DFT results

Within DFT (PBEsol), ordered Mg$_{0.75}$Zn$_{0.25}$S (space group #215) is found to have a heat of formation of -1.25 eV/atom.
MnAu$_{4}$ (space group #12) was studied in BEEF-vdW (remark: not the ground state), where its D(E) averaged from about 0.4 eV below to about 0.4 eV above E$_{F}$ equals 0.380 states/eV per atom and its maximum local spin moment equals 4.135 μ_B. Measurements on MnAu4 (I4/m) find an ordered moment of 4.15 μB (for Mn, ordered alloy).